We ran DFT-r2SCAN on Al5Ir4Co [No. 123] and found that its mean atomic volume is 13.0 Å^3/atom. When RaK3Br4 [No. 194] is calculated with r2SCAN+rVV10, the mean atomic volume is 36.7 Å^3/atom.